First-principles data

BaPtSi3(100) surface (space group I4mm), 6.6 Å slab by DFT (r2SCAN) (remark: doubtful: it includes the strain energy of another functional's geometry) → specific surface energy 0.87 J/m2